1. ZrHfSb (Cmce), spin polarisation off: r2SCAN formation energy -0.66 eV per atom